Q: What does PBEsol+DMFT give for the (10-10) surface of VAl5 (P6322) (4.2 Å film)?
A: The largest lasting moment of a d shell in the paramagnet is 2.886 μB and the largest instantaneous moment of a d shell is 3.226 μB.

Q: What does PBEsol+DMFT give for the (110) surface of Fe3AlSi2 (P4/mmm) (3.9 Å film)?
A: The largest lasting moment of a d shell in the paramagnet is 1.394 μB, the largest instantaneous moment of a d shell is 2.087 μB and the mass enhancement of the quasiparticles is 3.045.

Q: What does PBEsol+DMFT give for tetragonal CrRh6Ga (P4/mmm)?
A: The largest lasting moment of a d shell in the paramagnet is 1.130 μB and the largest instantaneous moment of a d shell is 2.400 μB.

Q: What does PBEsol+DMFT give for orthorhombic CoPt2Ni (Pmm2)?
A: The largest lasting moment of a d shell in the paramagnet is 1.460 μB and the largest instantaneous moment of a d shell is 1.868 μB.

Q: What does PBEsol+DMFT give for the (1 0 0) tetragonal ScMnRuSi2 surface (I-4m2) (7.7 Å thick film)?
A: The largest lasting moment of a d shell in the paramagnet is 3.453 μB and the largest instantaneous moment of a d shell is 3.604 μB.

Task: estimate the PBEsol+DMFT result for monoclinic Ru2Ir2Co5Pt (C2/m).
Answer: largest lasting moment of a d shell in the paramagnet 0.724 μB, largest instantaneous moment of a d shell 1.623 μB and mass enhancement of the quasiparticles 1.746

Task: estimate the PBEsol+DMFT result for Ir substituting for Al in Ti2AlC MAX phase (P63/mmc) (12.5% Ir).
Answer: largest lasting moment of a d shell in the paramagnet 0.091 μB and largest instantaneous moment of a d shell 1.557 μB

Q: What does PBEsol+DMFT give for Hf2V2C3N (Pmmm)?
A: The largest lasting moment of a d shell in the paramagnet is 0.533 μB and the largest instantaneous moment of a d shell is 1.830 μB.

Q: What does PBEsol+DMFT give for the Cd_Co defect in cubic Co2FeAl (Fm-3m) (1/16 substitution)?
A: The largest lasting moment of a d shell in the paramagnet is 2.524 μB and the largest instantaneous moment of a d shell is 2.743 μB.

Task: estimate the PBEsol+DMFT result for the (11-20) surface of VS (P-6m2) (9.3 Å film).
Answer: largest lasting moment of a d shell in the paramagnet 1.938 μB and largest instantaneous moment of a d shell 2.534 μB

Task: estimate the PBEsol+DMFT result for the Te_Se defect in monoclinic copper selenate (C2/c) (1/6 substitution).
Answer: largest lasting moment of a d shell in the paramagnet 0.856 μB and largest instantaneous moment of a d shell 0.940 μB

Task: estimate the PBEsol+DMFT result for the Fe_Co defect (site 2 of 4) in monoclinic Mn3Co7Pt2 (Pm) (1/14 substitution).
Answer: largest lasting moment of a d shell in the paramagnet 2.870 μB and largest instantaneous moment of a d shell 3.235 μB